Calculated properties

ordered Sn0.5Ge0.5Te [P63mc]; strained cells' stresses (r²SCAN); longitudinal elastic constant cl (input to AMSET): 37 GPa